Computed values

Crystal	Space group	System	Functional	Remark	Result
RuCoNi2Si8	P4/mmm, tetragonal	-	DFT-PBEsol	without LO-TO splitting	highest zone-center phonon 442 cm-1
Cu3AsSe4	I-42m	+1.5% shear strain between [110] and [001]	PET-MAD-S 1.6 (machine-learned potential)	without LO-TO splitting	highest zone-center phonon 220 cm-1
ordered CaS0.5Te0.5	P4/mmm, tetragonal	-	hybrid DFT (HSE06)	-	theoretical smallest direct gap 2.663 eV
YGaN2	P-4m2	-	PET-OMAD-S (machine-learned potential)	-	volume 14.4 Å³/atom